1. Nb4GeSe8 in P-1, neutral antisite germanium on the niobium sublattice (site 1 of 2), 26-atom cell, from the pure elements: DFT (r2SCAN) (remark: doubtful: it includes the strain energy of another functional's geometry) formation energy 3.8 eV
2. WMo3STe7 in Cm, neutral tellurium vacancy (site 1 of 7), 24-atom cell, from the pure elements: hybrid DFT (HSE06) (remark: doubtful: it includes the strain energy of another functional's geometry) formation energy 2.9 eV
3. CaMgCu in P31m, neutral Ca interstitial, 27-atom cell, from the pure elements: DFT (LDA) (remark: doubtful: it includes the strain energy of another functional's geometry) formation energy 1.3 eV
4. AgCuAl4 in P3m1, neutral Al-on-Cu antisite, 24-atom cell, from the pure elements: PET-OMAD-S (machine-learned potential) formation energy -0.2 eV
5. Zr4Zn2In5 in P2/m, neutral zirconium vacancy (13-fold site), 33-atom cell, from the pure elements: hybrid DFT (HSE06) (remark: doubtful: it includes the strain energy of another functional's geometry) formation energy 2.3 eV
6. Ba2LiOsO6 in Fm-3m, neutral Ba vacancy, 40-atom cell, from the pure elements: AM05 (remark: doubtful: it includes the strain energy of another functional's geometry) formation energy 6.3 eV
7. cubic BaSnO3 in Pm-3m, neutral Cu interstitial, 40-atom cell, from the pure elements: vdW-DF-cx (remark: doubtful: it includes the strain energy of another functional's geometry) formation energy 4.3 eV
8. Rh3InPbS2 in R-3m, neutral antisite rhodium on the sulfur sublattice, 28-atom cell, from the pure elements: AM05 (remark: doubtful: it includes the strain energy of another functional's geometry) formation energy 2.9 eV
9. ScIn6AlN8 in C2/m, neutral N vacancy (site 3 of 4), 32-atom cell, from the pure elements: r²SCAN+rVV10 formation energy 3.1 eV
10. Sr2GdRuO6 in P2_1/c, neutral oxygen self-interstitial, 40-atom cell, from the pure elements: SevenNet-l3i5 (machine-learned potential) (remark: not the ground state) formation energy 1.0 eV
11. Ge6STe5 in Pm, neutral Ge vacancy (site 3 of 6), 24-atom cell, from the pure elements: DFT (r2SCAN) (remark: doubtful) formation energy 0.7 eV
12. calcium tungstate in P2/c, neutral oxygen vacancy (4-fold site), 24-atom cell, from the pure elements: hybrid DFT (HSE06) formation energy 5.2 eV
13. Cu3SbSe4 in P-43m, neutral antimony vacancy, 32-atom cell, from the pure elements: rev-vdW-DF2 (remark: doubtful: it includes the strain energy of another functional's geometry) formation energy 1.8 eV
14. Cr2Pd9Sb in P4/mmm, neutral antisite antimony on the palladium sublattice (site 1 of 4), 24-atom cell, from the pure elements: hybrid DFT (HSE06) (remark: doubtful: it includes the strain energy of another functional's geometry) formation energy 1.9 eV
15. Sc6ZnAl5 in Cmmm, neutral Al vacancy (site 3 of 3), 36-atom cell, from the pure elements: DFT-PBEsol formation energy 1.8 eV
16. CaYSeS in R3m, neutral antisite calcium on the yttrium sublattice, 28-atom cell, from the pure elements: r²SCAN+D3(BJ)-ATM+SOC (remark: doubtful: it includes the strain energy of another functional's geometry) formation energy -0.4 eV
17. MgO8Cl2 in P2_1/c, neutral oxygen vacancy (site 4 of 4), 44-atom cell, from the pure elements: DFT (r2SCAN) formation energy 0.9 eV
18. Ca2Ir3PdGe4 in P-4m2, neutral Ge interstitial, 30-atom cell, from the pure elements: DFT (r2SCAN) formation energy 2.2 eV
19. MgV4O10 in P-1, neutral oxygen vacancy (site 3 of 5), 30-atom cell, from the pure elements: r²SCAN+D3(BJ)-ATM (remark: doubtful: it includes the strain energy of another functional's geometry) formation energy 4.8 eV
20. Li2SnGeS4 in Cm, neutral sulfur vacancy (site 1 of 3), 32-atom cell, from the pure elements: DFT (r2SCAN) formation energy 2.1 eV
21. BeCdHg6Se8 in P-42m, neutral hydrogen interstitial defect, 32-atom cell, from the pure elements: PET-OMat-S (machine-learned potential) formation energy 0.6 eV
22. YPtSi in Pnma, neutral antisite platinum on the silicon sublattice, 24-atom cell, from the pure elements: SOGGA formation energy 0.8 eV
23. FePd9Ag2 in P4/mmm, neutral antisite palladium on the silver sublattice, 24-atom cell, from the pure elements: optPBE-vdW (remark: doubtful: it includes the strain energy of another functional's geometry) formation energy -0.1 eV
24. Ru7IrSi8 in Fmmm, neutral ruthenium vacancy (site 2 of 3), 32-atom cell, from the pure elements: DFT-PBEsol formation energy 1.7 eV